Simulation summary

When the (0 0 1) facet of Hf2MnO5 in Cmcm is calculated with r2SCAN, the γ_surf is 1.03 J/m².

When the (0 0 1) facet of BiKMoO8W in I-4 is calculated with r²SCAN+rVV10, the γ_surf is 0.57 J/m².

When the (101) surface of Cu2SiTe3 in Cc is calculated with r2SCAN (remark: may be polar), the γ_surf is 0.39 J/m².

When the (2 2 1) facet of Cs2Te3Ti in Cmcm is calculated with r²SCAN+rVV10, the γ_surf is 0.28 J/m².

When the (10-12) facet of B36V17Zr in P6/mmm is calculated with PBEsol, the γ_surf is 3.27 J/m².

When the (1 1 -2) facet of Ac2HfMgTe6 in P21/c is calculated with r²SCAN+rVV10, the γ_surf is 0.58 J/m².

We ran r2SCAN on the (1 1 0) facet of half-Heusler GeHfPt and found that its γ_surf is 2.16 J/m².

When the (20-25) facet of KS8V4 in R3m is calculated with r2SCAN, the γ_surf is 0.20 J/m².